{"formula": "TiO2(101) (anatase, clean surface)", "case": "surface Ti atom (bonded to 5 O, and to Cl of the adsorbate; 0.8 Å below the adsorbate-free surface's top heavy atom; one of 2 alike) beside intact adsorbed SiHCl3, coverage = 0.86/nm2", "xc": "r2SCAN ΔSCF on r2SCAN+rVV10 geometries", "remark": "its lab check passed, but had no case like this; at best metastable, as a reacted form is lower; less sure for a transition metal in a compound", "titanium 2p3/2 core-electron binding energy shift (ΔCEBE) from the same level in the substrate [eV]": -0.11, "initial-state term of ΔEB(Ti 2p3/2) relative to the substrate line [eV]": -0.33, "final-state term of ΔEB(Ti 2p3/2) relative to the substrate peak [eV]": 0.22}